According to optB86b-vdW, tetragonal indium antimonate (InSbO4) (space group No. 113) has a calculated density of 6.66 g cm⁻³ and a decomposition energy (negative if stable) of 13 meV atom⁻¹. In the lab, InSbO4 (monoclinic) shows a density of 6.89 g/cm³.

According to r²SCAN+rVV10, monoclinic BaAsSe3 (space group No. 14) has a calculated density of 5.19 g cm⁻³ and a cohesive energy per atom of 3.73 eV per atom.